{"compound": "amorphous SiO2 with 4.1 OH per nm²", "system": "reaction O-H* + Ru(acac)2(CO)2 → O-Ru(acac)(CO)2* + Hacac (Ru(acac)2(CO)2 = bis(acetylacetonato)dicarbonylruthenium) at a full inhibitor layer of bis(dimethylamino)dimethylsilane (bound by SiMe2(NMe2)2 + H* → SiC4H12N* + C2H7N; 2.1 per nm²), less one molecule per cell,, 1.45 nm² cell, gas at 10 Pa", "method": "transition-state theory on r²SCAN+rVV10", "remark": "not checked against measurements; one patch of a glass that a learned potential made; the reference layer relaxed to a lower form; the slab has a lower form; with estimated vibrations", "log10 k in s⁻¹ for the product desorption step at 250 °C": 11.0, "base-10 logarithm of the reactive sticking coefficient, 250 °C": -14.9}